Computed values

Within PBEsol, GaN₃SiZn (No. 9) is found to have a conduction-band effective mass of 0.28 mₑ.
O₆PbSnTi₂ (No. 38) (-0.5% strain applied along the [100] axis) was studied in HSE06, where its average volume per atom equals 13.6 Å^3/atom.